Simulation summary

1. InGaS₂ [P6̄m2], [0001] axis strained uniaxially by +3%: r2SCAN+D3(BJ) calculated smallest direct gap 1.652 eV
2. Bi₂CdS₄ [I4̄2d]: hybrid DFT (HSE06) calculated smallest direct gap 1.893 eV
3. ZrSi₃C₄ [P3m1]: GFN1-xTB (tight binding) calculated smallest direct gap 0.967 eV
4. HfZr₂GeO₈ [I4̄], -1% (001) biaxial strain: HSE06@PBE calculated smallest direct gap 6.475 eV
5. SnSi7C8 [P3m1]: DFT-LDA calculated smallest direct gap 2.421 eV
6. yttrium trichloride, isolated sheet: DFT (PBE) calculated smallest direct gap 5.139 eV
7. B₂NP [P6̄m2], under 1 GPa: HSE06@PBE calculated smallest direct gap 0.747 eV
8. LuAgS2 [I41/amd], -1.6% biaxial strain in the (100) plane: HSE06@PBE calculated smallest direct gap 3.671 eV
9. MgZnS₂ [Cm], +2.4% biaxial strain in (001), no Poisson relaxation: HSE06@PBE calculated smallest direct gap 3.619 eV
10. Sr₂ZrSnO₆ [I4/m], +2.25% (001) biaxial strain: vdW-DF-cx calculated smallest direct gap 3.757 eV
11. rock salt potassium bromide [Fm3̄m]: DFT (r2SCAN) calculated smallest direct gap 5.069 eV; vs experiment: band gap 7.5 eV (rock-salt, approximate)
12. Mg₂CdPbO₄ [P4mm]: DFT-LDA calculated smallest direct gap 0.970 eV